Simulation summary

| compound | case | theory | result |
|---|---|---|---|
| gaseous GaPhCl2⁻ | doublet, anion of: dichloro(phenyl)gallium | ωB97X-D3(BJ) | zero-point energy 2.522 eV |
| gaseous Ta(NtBu)(OH)2⁻ | singlet, anion of: (tert-butylimido)dihydroxotantalum | ωB97X-D3(BJ) | zero-point energy 4.092 eV |
| gaseous HfH3(SH) | name: trihydrido(sulfanyl)hafnium | ωB97X-D3(BJ) | zero-point energy 0.710 eV; lowest harmonic wavenumber 132 cm-1; highest harmonic wavenumber 2677 cm-1 |
| gaseous Sc(MeCp)⁻ | doublet, anion of: (methylcyclopentadienyl)scandium | ωB97X-D3(BJ) | zero-point energy 3.015 eV |